Computed values

DFT (r2SCAN) run on PdAu2Sn4 (C2/m), (010) surface, 4.2 Å film finished: specific surface energy = 0.68 J/m²
hybrid DFT (HSE06) run on rhombohedral perovskite BiAlO₃, Ga-on-Bi substitution, site fraction 1/8 (remark: doubtful: it includes the strain energy of another functional's geometry) finished: energy of substitution = 0.02 eV
PET-MAD-S 1.6 (machine-learned potential) run on Cu2 In2 Sn1 (C2/c) finished: atomic volume = 20.0 Å^3/atom
DFT (r2SCAN) run on Cs2HgF6 (Fm-3m), (110) surface, 12.8 Å film finished: specific surface energy = 0.14 J/m²